TiSn3S4Se4 (Pm), neutral S interstitial, 24-atom cell, from the pure elements | rVV10 | formation energy: 0.6 eV